DFT results

Within GGA-PBEsol, Heusler LuCu2In (Fm-3m, cubic) (fixed ZrCu2In cell) is found to have a density of states within about 0.2 eV of the Fermi level of 0.315 states/eV per atom and a mean Fermi velocity of 7.192 10⁵ m/s.
W2VN3 (P-6m2) was studied in GGA-PBEsol, where its density of states within about 0.2 eV of the Fermi level equals 0.470 states/eV per atom, its shear modulus (Hill average) equals 219.6 GPa, its Young's modulus (Hill average) equals 553.3 GPa, its elastic constant C11 equals 690.3 GPa, its elastic constant C12 equals 182.4 GPa and its elastic constant C13 equals 228.6 GPa.
Within r²SCAN, tetragonal TiAlN2 (I-42d, tetragonal) (fixed GaAlN2 cell) is found to have a density of states within about 0.2 eV of the Fermi level of 0.524 states/eV per atom.
rock-salt titanium(III) nitride (+1% [111] uniaxial strain) was studied in r²SCAN, where its density of states within about 0.2 eV of the Fermi level equals 0.412 states/eV per atom, its mean Fermi velocity equals 7.201 10⁵ m/s, its Drude plasma energy (mean over directions) equals 7.817 eV, its Drude plasma energy (in the basal plane) equals 7.867 eV, its Drude plasma energy (along c) equals 7.718 eV and its resistivity times mean free path, ρλ (mean over directions) equals 6.022 10⁻¹⁶ Ω m². Measurements on unstrained TiN (Fm-3m) find a plasma energy of 7 eV.